{"compound": "SrCa3Zr4N8", "space_group": "C2/m", "method": "MACE-MPA-0 (machine-learned potential)", "remark": "doubtful: the cell and its end members may not have kept one structure", "energy of mixing ΔE_mix (reference states: CaZrN2 and SrZrN2, both in space group Imma) [meV atom⁻¹]": 28.28}